Calculated properties

| compound | symmetry | system | theory | remark | result |
|---|---|---|---|---|---|
| zinc-blende SiGe | F-43m | Au on Si's site, an ordered alloy, net spin 2 μB at charge +1 and 1 μB at charge 0 | HSE06 + one-dimensional multiphonon theory | the spin is unsure; a lower electronic state was found; from an extrapolated curve; such values missed their lab check badly, and real capture can be far faster | hole trapping cross-section at room temperature, direct multiphonon mechanism, trap charge 0 before capture 4.2e-14 cm²; hole trapping cross-section at 150 K, direct multiphonon mechanism, trap charge 0 before capture 6e-14 cm²; hole trapping cross-section at 450 K, direct multiphonon mechanism, trap charge 0 before capture 3.2e-14 cm²; hole trapping coefficient at room temperature via direct multiphonon emission, trap charge state 0 prior to capture 7.3e-07 cm³/s; Ea of the hole-capture cross-section σp(T) around 300 K (initial charge state q = 0) -0.02 eV |
| Ru2Al3 | I4/mmm | Cu on Al's site, the lowest of the inequivalent sites | r²SCAN | - | net Bader charge of copper -0.53 e; Cu magnetic moment 0 Bohr magnetons; defect relaxation volume -2.6 Å^3; closest Cu-Al contact 2.53 Å; closest Cu-Ru contact 2.61 Å |
| amorphous In-Ga-Zn-O (In:Ga:Zn = 3:1:1) | - | nearest metal to an H on metal at an O vacancy holding two H (charge 0) | HSE06 on r2SCAN geometries | such values missed their lab check, which had only other elements; a learned potential made the glass; some sites aren't minima in HSE06 | mean abs(C_Q) of ¹¹⁵In over 6 sites where the atom is In 261 MHz; ¹¹⁵In C_Q magnitude (min. of 6 In sites) 129 MHz; upper end of the range of ¹¹⁵In C_Q magnitudes at 6 indium sites 383 MHz; 1σ width of the distribution of indium-115 quadrupolar coupling (C_Q) magnitudes over 6 In sites 100 MHz |
| 2H-WSe2 (P63/mmc) with Br on 1% of the Se sites (3.2×10²⁰ cm⁻³) | - | bulk layered crystal, periodic array of neutral dopants, at the undoped r2SCAN+rVV10 lattice, no spin-orbit coupling | LAK on r2SCAN+rVV10 geometries | the same calculation in HSE06 missed its lab check | m*_opt (electrons) 0.647 m₀; unscreened plasma frequency 0.829 eV |